MACE-MPA-0+D3(BJ) (machine-learned potential) predicts that a (100)-oriented perovskite YGaO$_{3}$ surface (d$_{slab}$ = 5.5 Å) has a surface energy γ of 1.45 J/m^2.
HSE06 gives a (010)-oriented ordered Mg$_{0.5}$Zn$_{0.5}$Se surface (Pmc2$_{1}$, #26) (d$_{slab}$ = 21.3 Å) a surface energy γ of 0.44 J/m^2.